Computed values

Within PBE0-D3(BJ)//ωB97X-D3(BJ), gaseous Rh(dmae) (name: (2-dimethylaminoethoxo)rhodium) (remark: not checked against measurements; a ground state's spin is unsure) is found to have a vertical ionization potential of 6.32 eV, an adiabatic ionization potential of 6.14 eV, an adiabatic electron affinity of 0.50 eV and a VDE of the anion of 0.60 eV.

Within CCSD(T)//ωB97X-D3(BJ), gaseous VCl (name: vanadium monochloride) (remark: not checked against measurements; not a one-electron transition, so may not be a spectrum's first strong band) is found to have a vertical ionization potential of 7.44 eV.

gaseous AgCp (name: (cyclopentadienyl)silver) was studied in ωB97M-V//ωB97X-D3(BJ) (remark: not checked against measurements), where its vertical ionization potential equals 7.40 eV, its adiabatic ionization potential equals 7.08 eV, its vertical electron affinity EA_v equals 1.05 eV, its adiabatic electron affinity equals 1.22 eV and its VDE of the anion equals 1.40 eV.

Within PBE0-D3(BJ)//ωB97X-D3(BJ), gaseous Ta(NtBu)(NMe2)3 (name: (tert-butylimido)tris(dimethylamido)tantalum) (remark: not checked against measurements) is found to have a vertical ionization potential of 6.96 eV and an adiabatic ionization potential of 6.81 eV.

Within r2SCAN-D4//ωB97X-D3(BJ), gaseous InH3(NH3) (name: amminetrihydridoindium) (remark: not checked against measurements) is found to have a vertical ionization potential of 9.34 eV, an adiabatic ionisation potential (AIP) for forming the cation as weakly bound fragments of 7.80 eV, an EA_ad (anion is a loosely bound fragment complex) of 0.12 eV and a vertical detachment energy of the anion (weakly bound fragments) of 1.51 eV.

Within ωB97M-V//ωB97X-D3(BJ), gaseous 4-NCC6H4NH2 (name: 4-aminobenzonitrile) is found to have a vertical ionization potential of 8.38 eV and an adiabatic ionization potential of 8.12 eV.

Within CCSD(T)//ωB97X-D3(BJ), gaseous TiH3(SH) (name: trihydrido(sulfanyl)titanium) (remark: not checked against measurements) is found to have a vertical ionization potential of 10.56 eV, an adiabatic ionization energy (rearranged cation) of 7.68 eV, a vertical electron affinity EA_v of 1.42 eV, an adiabatic electron affinity of 1.87 eV and a VDE of the anion of 2.09 eV.

Within PBE0-D3(BJ)//ωB97X-D3(BJ), gaseous SnF4(SMe2) (name: (dimethyl sulfide)tetrafluorotin) (remark: not checked against measurements) is found to have a vertical ionization potential of 10.71 eV, an adiabatic ionisation potential (AIP) for forming the cation as weakly bound fragments of 9.19 eV, a vertical electron affinity EA_v of 0.52 eV, an adiabatic electron affinity of 1.77 eV and a VDE of the anion of 3.10 eV.

gaseous NHMe (name: methylaminyl radical) was studied in PBE0-D3(BJ)//ωB97X-D3(BJ) (remark: not checked against measurements), where its vertical ionization potential equals 10.41 eV, its adiabatic ionization energy (rearranged cation) equals 6.10 eV, its vertical electron affinity EA_v equals 0.12 eV and its VDE of the anion equals 0.30 eV.

gaseous HfO (name: hafnium monoxide) was studied in B2GP-PLYP-D3(BJ)//ωB97X-D3(BJ) (remark: not checked against measurements), where its vertical ionization potential equals 7.77 eV.

gaseous ZnEt (name: ethylzinc) was studied in ωB97M-V//ωB97X-D3(BJ) (remark: not checked against measurements), where its vertical ionization potential equals 7.05 eV, its adiabatic ionization potential equals 6.98 eV, its vertical electron affinity EA_v equals 0.70 eV, its adiabatic electron affinity equals 0.78 eV and its VDE of the anion equals 0.82 eV.

Within ωB97M-V//ωB97X-D3(BJ), gaseous IrBr4 (name: iridium tetrabromide) (remark: not checked against measurements; a ground state's spin is unsure; spin-contaminated) is found to have a vertical ionization potential of 9.19 eV and a vertical electron affinity EA_v of 3.50 eV.